perovskite SrTiO₃ with 1 Sr replaced by Na and 1 Ti by Nb in a supercell of 8 formula units, 1 SQS cell, stress = 0 | LDA (remark: not checked against measurements) | relative energy ΔE referenced to 0.875 perovskite SrTiO₃ and 0.125 perovskite NaNbO₃ 32.0 meV per formula unit